Within PBEsol0, a S-on-N substitution (next to 3 Si) in Sn3Si3N8 (P-6) (1 in 16) (remark: doubtful) is found to have a net magnetic moment of the simulation cell (spin only) of 0.000 μ_B and a largest single-site spin moment (m_max) of 0.000 μ_B. Neutral antisite Sb on the Ga sublattice in GaBSb2 (P-4m2) (64-atom cell) was studied in HSE03 (remark: doubtful), where its net magnetic moment of the simulation cell (spin only) equals 0.052 μ_B. Within DFT-LDA, a neutral vacancy on the N sublattice (next to 1 B) in AlB2N3 (Cm) (30-atom cell) is found to have a net magnetic moment of the simulation cell (spin only) of 1 μ_B and a largest single-site spin moment (m_max) of 0.055 μ_B. A Si-on-As substitution (site 3 of 3) in In2PAs (P3m1) (8.33% Si) was studied in GGA-PBEsol (remark: doubtful: the moment doesn't fit the electron count, so bands are partly filled on this k-mesh), where its net magnetic moment of the simulation cell (spin only) equals 0.541 μ_B and its largest single-site spin moment (m_max) equals 0.072 μ_B.